formula, system, theory, remark, result
CH3CH2C(O)CHCCHCHCH/Ru(0001) adsorption system, -, rev-vdW-DF2, -, net Bader charge on the adsorbate -1.15 e; work function change on adsorption (one adsorbate per 1.02 nm²) -1.08 eV; highest harmonic wavenumber of the adsorbate 3044 cm-1
H2O2 adsorbed on amorphous Al2O3 with 7.2 OH per nm², "coverage 0.90 per nm², intact", r2SCAN+rVV10, "one small patch, and a learned potential made the glass; the surface is metastable, as it has a lower form", net Bader charge on the adsorbate -0.08 e; vacuum level shift on adsorption -0.13 eV
Al(N(CH3)3) adsorbed on Co(0001), -, rev-vdW-DF2, -, net Bader charge on the adsorbate 1.45 e; work function change on adsorption (one adsorbate per 0.85 nm²) -2.63 eV; highest harmonic wavenumber of the adsorbate 3036 cm-1
CHCHCHCHCH on Co/Si-terminated CoSi(100), -, rev-vdW-DF2, -, net Bader charge on the adsorbate -1.61 e; work function change on adsorption (one adsorbate per 1.17 nm²) -0.37 eV; highest harmonic wavenumber of the adsorbate 3041 cm-1
Hf(NH3) on Hf/N-terminated HfN(100), -, rev-vdW-DF2, the program warned about an electronic state, net Bader charge on the adsorbate 0.35 e; work function change on adsorption (one adsorbate per 1.03 nm²) -0.89 eV; highest harmonic wavenumber of the adsorbate 3389 cm-1
(3-aminopropyl)triethoxysilane adsorbed on α-cristobalite SiO2(101) with 4.9 single silanols per nm², "coverage 0.61 per nm², intact", r2SCAN+rVV10, -, net Bader charge on the adsorbate 0.15 e; vacuum level shift on adsorption -0.63 eV
NH3 on CH2CHCH2-precovered Mo(110) (1.8 CH2CHCH2/nm²), A = 1.12 nm², rev-vdW-DF2, -, net Bader charge on the adsorbate 0.04 e; work function change on adsorption -0.52 eV; highest harmonic wavenumber of the adsorbate 3422 cm-1
CHNHCHC/Ni(111) adsorption system, -, rev-vdW-DF2, -, net Bader charge on the adsorbate -0.56 e; work function change on adsorption (one adsorbate per 0.85 nm²) -1.13 eV; highest harmonic wavenumber of the adsorbate 3408 cm-1
SiBrI2 adsorbed on Si-terminated TaSi2(10-12), -, rev-vdW-DF2, -, net Bader charge on the adsorbate -0.45 e; work function change on adsorption (one adsorbate per 1.53 nm²) 0.09 eV; highest harmonic wavenumber of the adsorbate 388 cm-1
Zr(NMe2)4 adsorbed on bare C54-TiSi2(001), "coverage 0.64 × 10¹⁴ cm⁻², molecular state", r2SCAN+rVV10, "the thin slab distorts; the surface is metastable, as it has a lower form; a bond of the surface opens", net Bader charge on the adsorbate -0.31 e; work function change on adsorption -0.71 eV
"TiI4/hydroxylated m-ZrO2(-111), bridging OH density 4.5 nm⁻²", "coverage 0.75 × 10¹⁴ cm⁻², molecular state", r2SCAN+rVV10, a bond of the surface opens, net Bader charge on the adsorbate -0.16 e; vacuum level shift on adsorption 1.28 eV
CH3CNCH3 on Co/Si-terminated CoSi2(110), -, rev-vdW-DF2, -, net Bader charge on the adsorbate -0.94 e; work function change on adsorption (one adsorbate per 1.21 nm²) -0.88 eV; highest harmonic wavenumber of the adsorbate 3041 cm-1
SiH2I2 adsorbed on bare bixbyite Y2O3(111), "coverage 0.52 per nm², intact", r2SCAN+rVV10, "at best metastable, as a reacted form is lower in r2SCAN+rVV10", net Bader charge on the adsorbate -0.01 e; vacuum level shift on adsorption -0.24 eV
C2H5 adsorbed on Al-terminated θ-CuAl2(001) precovered with 4.1 C2H5 per nm², A = 1.46 nm², rev-vdW-DF2, the surface itself rearranges, net Bader charge on the adsorbate -0.70 e; work function change on adsorption -0.05 eV; highest harmonic wavenumber of the adsorbate 2989 cm-1
BF3 on TiN(111) with surface NH groups at full coverage in the next nitrogen lattice positions, "coverage 1.08 × 10¹⁴ cm⁻², molecular state", r2SCAN+rVV10, an idealized termination, net Bader charge on the adsorbate -0.12 e; work function change on adsorption 1.89 eV
CH3CHNHCH3 adsorbed on Ni-terminated δ-Ni2Si(100) (axes b < a < c), -, rev-vdW-DF2, -, net Bader charge on the adsorbate -0.44 e; work function change on adsorption (one adsorbate per 1.05 nm²) -0.93 eV; highest harmonic wavenumber of the adsorbate 3344 cm-1
AlCpI adsorbed on Al-terminated Al3Ti(110), -, rev-vdW-DF2, -, net Bader charge on the adsorbate -0.72 e; work function change on adsorption (one adsorbate per 1.4 nm²) -0.20 eV; highest harmonic wavenumber of the adsorbate 3134 cm-1
CH3CH on Si/Ti-terminated Ti5Si3(0001), -, rev-vdW-DF2, the program warned about an electronic state, net Bader charge on the adsorbate -0.88 e; work function change on adsorption (one adsorbate per 1.44 nm²) -0.33 eV; highest harmonic wavenumber of the adsorbate 2975 cm-1
CHNH adsorbed on Al/Rh-terminated RhAl(110), -, rev-vdW-DF2, -, net Bader charge on the adsorbate -0.71 e; work function change on adsorption (one adsorbate per 1.01 nm²) -0.56 eV; highest harmonic wavenumber of the adsorbate 3324 cm-1
"HNEt2 adsorbed on bare cubic TaN(100), distorted", "coverage 0.65 × 10¹⁴ cm⁻², molecular state", r2SCAN+rVV10, "the thin slab distorts; the surface is metastable, as it has a lower form", net Bader charge on the adsorbate 0.01 e; work function change on adsorption -0.64 eV
"MeOH adsorbed on Si(111), with one CH3 on each top Si atom", "coverage 0.87 per nm², intact", r2SCAN+rVV10, -, net Bader charge on the adsorbate 0.00 e; vacuum level shift on adsorption -0.07 eV
H2S on chlorinated rutile TiO2(110) (2.6 terminal Cl and 2.6 bridging Cl per nm²), "coverage 0.87 × 10¹⁴ cm⁻², molecular state", r2SCAN+rVV10, -, net Bader charge on the adsorbate 0.10 e; vacuum level shift on adsorption -0.25 eV
F atom adsorbed on the amorphous Ta2O5 surface at 4.7 OH/nm², surface coverage 0.79 /nm², r2SCAN+rVV10, "one small patch, and a learned potential made the glass; the surface is metastable, as it has a lower form", net Bader charge on the adsorbate -0.70 e; vacuum level shift on adsorption 0.55 eV; magnitude of the adsorbate's Hirshfeld spin moment 0.00 μB
"HfCl4 over fluorinated c-In2O3(111) (bixbyite, 3.4 F_br per nm²)", "coverage 0.56 × 10¹⁴ cm⁻², molecular state", r2SCAN+rVV10, a bond of the surface opens, net Bader charge on the adsorbate 0.03 e; vacuum level shift on adsorption 0.64 eV
Si-terminated HfSi(210) slab with HfCl2 adsorbed (bulk axes b < c < a), -, rev-vdW-DF2, -, net Bader charge on the adsorbate -0.03 e; work function change on adsorption (one adsorbate per 1.07 nm²) -0.13 eV; highest harmonic wavenumber of the adsorbate 302 cm-1
CH3C(C)CH2 adsorbed on Al-terminated RuAl(100), -, rev-vdW-DF2, -, net Bader charge on the adsorbate -2.05 e; work function change on adsorption (one adsorbate per 1.07 nm²) 0.17 eV; highest harmonic wavenumber of the adsorbate 3011 cm-1
"Zr(NMe2)4 adsorbed on bare NiSi(010), in the setting Pnma, whose b is the shortest axis", "coverage 0.44 × 10¹⁴ cm⁻², molecular state", r2SCAN+rVV10, "partly dissociated, with a bond stretched by over 18%; the thin slab distorts; the surface is metastable, as it has a lower form", net Bader charge on the adsorbate -0.35 e; work function change on adsorption -0.98 eV
"SiH3Cl adsorbed on Si0.5Ge0.5(100)-(2×1), with one H on each dimer atom", "coverage 0.82 per nm², intact", r2SCAN+rVV10, one random arrangement of the alloy, net Bader charge on the adsorbate -0.02 e; vacuum level shift on adsorption 0.17 eV
Ta(NMe2)5 adsorbed on bare MgO(100), "coverage 0.71 per nm², intact", r2SCAN+rVV10, -, net Bader charge on the adsorbate -0.10 e; vacuum level shift on adsorption -0.40 eV
Si(CH3)2(N(C(CH3)(NCH3))(CH3)) on Cu(111), -, rev-vdW-DF2, -, net Bader charge on the adsorbate -0.02 e; work function change on adsorption (one adsorbate per 0.9 nm²) -1.51 eV; highest harmonic wavenumber of the adsorbate 3079 cm-1
BH/W(110) adsorption system, -, rev-vdW-DF2, -, net Bader charge on the adsorbate -0.62 e; work function change on adsorption (one adsorbate per 1.14 nm²) 0.11 eV; highest harmonic wavenumber of the adsorbate 2482 cm-1
"BuNH2 adsorbed on diamond(100)-(2×1), with one H on each dimer atom", "coverage 0.99 × 10¹⁴ cm⁻², molecular state", r2SCAN+rVV10, -, net Bader charge on the adsorbate -0.01 e; vacuum level shift on adsorption -0.02 eV